[r2SCAN] GdVO4 (I41/amd): computed largest energy gap near the Fermi level = 3.277 eV, computed ε(lowest unoccupied) − ε(highest occupied) = 3.277 eV
[HSE06] (100) tetragonal Cs3ReO4 surface (I-42m), 16.8 Å thin film: computed lowest direct bandgap = 2.048 eV
[PBEsol] rhombohedral SrBi2ZrO6 (R3) (remark: doubtful: two programs disagree under PBEsol): Θ_D (elastic) = 233.7 K
[PBEsol+DMFT] orthorhombic MoVSe4 (Pmma): largest local d moment surviving at long times in the paramagnet = 0.379 μ_B, largest equal-time local magnetic moment of any d shell = 1.844 μ_B, quasi-particle mass in units of the bare band mass = 1.301
[r2SCAN-L] tetragonal Ru3IrNiAl5 (P4mm): N(E) within ~0.4 eV of E_F = 0.494 states/eV per atom
[r2SCAN] monoclinic Cu2Ga2SeTe3 (C2): computed largest energy gap near the Fermi level = 0.644 eV, computed ε(lowest unoccupied) − ε(highest occupied) = 0.644 eV
[r2SCAN] (010) monoclinic Hf2PtGe2 surface (C2/m), 4.0 Å thin film: N(E) within ~0.2 eV of E_F = 0.594 states/eV per atom
[HSE06] tetragonal Cs2Ca2PAs (P4mm), calcium-site lanthanum (La(Ca)), 1 out of 8: computed largest energy gap near the Fermi level = 2.072 eV, computed ε(lowest unoccupied) − ε(highest occupied) = 0.000 eV